DFT results

Dy2O3 (dysprosium(III) oxide) in Ia-3, cubic, Cl interstitial, atoms exchanged with reservoirs of the pure elements by rev-vdW-DF2 with HSE06 band edges (remark: a lower state may be missing; the guest may have taken a host atom's site; the guest's 4f shell is frozen; not checked against measurements) -> E_form (E_F at midgap) 1.20 eV
PbZrO3 in Pbam, interstitial H, with the pure elements as reservoirs by HSE06 (remark: a lower state may be missing; not checked against measurements) -> E_form (E_F at midgap) -0.09 eV, ground-state defect charge for E_F − E_V = E_g/2 1 e, E_f(q = +1, E_F = E_VBM) -2.05 eV, E_f(q = -1, E_F = E_VBM) 4.04 eV
LiNbO3-type lithium metatantalate, Cu interstitial, atoms exchanged with reservoirs of the pure elements by r2SCAN with HSE06 band edges (remark: a lower state may be missing; the guest may have taken a host atom's site; not checked against measurements) -> E_form (E_F at midgap) 1.25 eV, ground-state defect charge for E_F − E_V = E_g/2 2 e
cubic strontium titanium oxide in Pm-3m, cubic, substitutional Ir on the Ti site, atoms exchanged with reservoirs of the pure elements by rev-vdW-DF2 with HSE06 band edges (remark: not checked against measurements) -> E_form (E_F at midgap) 7.71 eV, ground-state defect charge for E_F − E_V = E_g/2 1 e